HSE06 gives a neutral Ca vacancy in CaNiCuSi2 [I-4m2] (25-atom cell) a DOS within ~0.4 eV of EF of 0.387 states/eV per atom. r2SCAN predicts that a 2D sheet of AlSCl [P3m1] (3L) (remark: doubtful) has an E_vac − E_VBM of 8.19 eV.